Calculated properties

Compound; Space group; Functional; Bulk modulus [GPa]
trigonal Zn2Pt2LaMg; P-3m1; vdW-DF2; 78
tetragonal ordered La2YSn0.5Si0.5C; I4/mmm; DFT (PBEsol); 73